First-principles data

a-Hf2Si2O5N2, reaction Hf-O + HCl → Hf-Cl + H-O of one molecule with one Hf-O bond, for scission of one 2.24 Å bond chosen for a low saddle-point energy, between the attacked Hf (bonded to 3 O, 2 N) and the leaving O (bonded to 1 Si, 2 Hf, at 110° and 112° to the bond) by r2SCAN+rVV10 (remark: this method missed its lab check on reaction energies; a learned potential made the glass; other bonds change too; the search is unsure in glasses with a metal; the molecule falls apart with no barrier; the attacked bond doesn't fully break; includes a lasting rearrangement of the glass) → Gibbs energy of reaction ΔrG (25 °C, all partial pressures 1 bar) -0.04 eV, Gibbs energy of reaction ΔrG (400 °C, all partial pressures 1 bar) 0.57 eV, Gibbs energy of reaction ΔrG (900 °C, all partial pressures 1 bar) 1.35 eV
amorphous TeO2, reaction Te-O + HF → Te-F + H-O of one molecule with one Te-O bond, at one 1.99 Å bond picked as typical, with the attacked Te bonded to 4 O, and the leaving O to 2 Te at an angle of 126° to the bond by r2SCAN+rVV10 (remark: this method missed its lab check on reaction energies; a learned potential made the glass; other bonds change too; the molecule splits at another bond first; the attacked bond doesn't fully break) → Gibbs energy of reaction ΔrG (25 °C, all partial pressures 1 bar) 0.95 eV, Gibbs energy of reaction ΔrG (400 °C, all partial pressures 1 bar) 1.47 eV, Gibbs energy of reaction ΔrG (900 °C, all partial pressures 1 bar) 2.15 eV
amorphous Al3O3N, reaction Al-O + HBr → Al-Br + H-O of one molecule with one Al-O bond, at one 1.79 Å bond picked as typical, with the attacked Al bonded to 2 O and 2 N, and the leaving O to 3 Al at angles of 119° and 139° to the bond by r2SCAN+rVV10 (remark: this method missed its lab check on reaction energies; a learned potential made the glass; other bonds change too; the search is unsure in glasses with a metal; the molecule falls apart with no barrier; includes a lasting rearrangement of the glass) → Gibbs energy of reaction ΔrG (25 °C, all partial pressures 1 bar) 4.45 eV, Gibbs energy of reaction ΔrG (400 °C, all partial pressures 1 bar) 5.09 eV, Gibbs energy of reaction ΔrG (900 °C, all partial pressures 1 bar) 5.92 eV
methylated silica glass (SiCOH) with three Si atoms per methyl group (simulation cell Si30C10O55H30), reaction Si-O + HBr → Si-Br + H-O of one molecule with one Si-O bond, cleavage of one 1.63 Å bond chosen for a low-lying product, between an attacked Si bonded to 3 O and 1 C and a leaving O bridging 2 Si at an angle of 151° by r2SCAN+rVV10 (remark: this method missed its lab check on reaction energies; the glass is a bond-switching model) → Gibbs energy of reaction ΔrG (25 °C, all partial pressures 1 bar) 0.23 eV, Gibbs energy of reaction ΔrG (400 °C, all partial pressures 1 bar) 0.78 eV, Gibbs energy of reaction ΔrG (900 °C, all partial pressures 1 bar) 1.48 eV
a-Zn2SiO4, reaction Zn-O + H2 → Zn-H + H-O of one molecule with one Zn-O bond, reaction at one typical 1.87 Å bond, where the attacked Zn has 4 O ligands and the departing O binds 1 Si and 2 Zn at 111° and 127° to that bond by r2SCAN+rVV10 (remark: this method missed its lab check on reaction energies; a learned potential made the glass; the search is unsure in glasses with a metal; reducing the cations instead may be far more favourable) → Gibbs energy of reaction ΔrG (25 °C, all partial pressures 1 bar) 1.96 eV, Gibbs energy of reaction ΔrG (400 °C, all partial pressures 1 bar) 2.45 eV, Gibbs energy of reaction ΔrG (900 °C, all partial pressures 1 bar) 3.11 eV
hydrogen-free silicon oxycarbide glass with 9 atomic percent carbon (simulated as Si42C10O64), reaction Si-C + CH3OH → Si-OCH3 + H-C of one molecule with one Si-C bond, attack at Si bearing 3 O and 1 C, at one 1.94 Å bond selected for a low-energy TS, leaving C attached to 4 Si with its other bonds at 106°, 110° and 114° to this one by r2SCAN+rVV10 (remark: this method missed its lab check on reaction energies; the glass is a bond-switching model) → Gibbs energy of reaction ΔrG (25 °C, all partial pressures 1 bar) -0.66 eV, Gibbs energy of reaction ΔrG (400 °C, all partial pressures 1 bar) 0.04 eV, Gibbs energy of reaction ΔrG (900 °C, all partial pressures 1 bar) 0.93 eV
a-LaAlO3, reaction Al-O + HF → Al-F + H-O of one molecule with one Al-O bond, at one 1.76 Å bond of the attacked AlO4 unit, selected for low transition-state energy, the leaving O bound to 1 Al and 3 La at 84°, 123° and 131° from the bond by r2SCAN+rVV10 (remark: this method missed its lab check on reaction energies; a learned potential made the glass; other bonds change too; the search is unsure in glasses with a metal; the molecule falls apart with no barrier; the attacked bond doesn't fully break) → Gibbs energy of reaction ΔrG (25 °C, all partial pressures 1 bar) -1.49 eV, Gibbs energy of reaction ΔrG (400 °C, all partial pressures 1 bar) -0.90 eV, Gibbs energy of reaction ΔrG (900 °C, all partial pressures 1 bar) -0.14 eV
amorphous Y2Si2O7, reaction Y-O + NH3 → Y-NH2 + H-O of one molecule with one Y-O bond, at one 2.3 Å bond picked as typical, with the attacked Y bonded to 7 O, and the leaving O to 1 Si and 3 Y at angles of 98°, 105° and 129° to the bond by r2SCAN+rVV10 (remark: this method missed its lab check on reaction energies; a learned potential made the glass; other bonds change too; the search is unsure in glasses with a metal; the attacked bond doesn't fully break) → Gibbs energy of reaction ΔrG (25 °C, all partial pressures 1 bar) 2.42 eV, Gibbs energy of reaction ΔrG (400 °C, all partial pressures 1 bar) 3.08 eV, Gibbs energy of reaction ΔrG (900 °C, all partial pressures 1 bar) 3.90 eV